Simulation summary

Task: estimate the r2SCAN+rVV10 result for the reaction In-O + H2O → In-OH + H-O of one molecule with one In-O bond in amorphous phase of InGaZnO₄ (at one 2.13 Å bond picked for a low transition state, with the attacked In bonded to 5 O, and the leaving O to 1 Ga and 2 In at angles of 94° and 120° to the bond, in the product) (remark: a learned potential made the glass; other bonds change too; the attacked bond doesn't fully break).
Answer: Bader charge of the attacked In 1.93 e, Bader charge of the leaving O -1.29 e, Bader charge of the molecule's O -1.34 e and Bader charge of the transferred H 0.62 e

Q: What does r2SCAN+rVV10 give for the reaction In-O + H2O → In-OH + H-O of one molecule with one In-O bond in amorphous phase of In₂O₃ (at one 2.07 Å bond picked for a low transition state and for a low product, with the attacked In bonded to 5 O, and the leaving O to 3 In at angles of 90° and 143° to the bond, with the molecule beside it, before it reacts) (remark: a learned potential made the glass; other bonds change too)?
A: The Bader charge of the attacked In is 1.87 e, the Bader charge of the leaving O is -1.29 e, the Bader charge of the molecule's O is -1.34 e and the Bader charge of the transferred H is 0.62 e.